{"formula": "TaRu₂RhAl₂", "sg": "P4mm, no. 99", "xc": "r2SCAN meta-GGA", "enthalpy of formation [eV per atom]": -0.78}
{"formula": "Cu₃SbTe₂S₂", "sg": "Cmm2, no. 35", "xc": "HSE06 hybrid DFT", "computed energy gap [eV]": 0.00}
{"formula": "Ti₃Ag", "sg": "Pm3̄n, no. 223", "case": "-1% biaxial strain in the (001) plane", "xc": "r2SCAN meta-GGA", "near-Fermi-level density of states (DOS, window half-width ≈ 0.2 eV) [states/eV per atom]": 1.088, "ΔE vs. the undeformed cell [meV atom⁻¹]": 2.637, "mean in-plane stress σ∥ (positive = tensile) [GPa]": -2.588}
{"formula": "Sc2AuAl", "sg": "P4/mmm", "xc": "PET-OMat-S (machine-learned potential)", "single-crystal elastic constant C44 [GPa]": 64.58, "Hill-averaged Poisson ratio": 0.341, "isotropic aggregate VP [km s⁻¹]": 4.338, "polycrystalline transverse sound velocity [km s⁻¹]": 2.132, "elastic Debye temperature θD [K]": 263.7}